Simulation summary

HfTi$_3$Si$_8$ (Amm2, no. 38) / DFT-PBE / formation energy -0.6 eV per atom
TaMoSe$_3$Te (P3m1, no. 156) / vdW-DF-cx / formation energy -0.6 eV per atom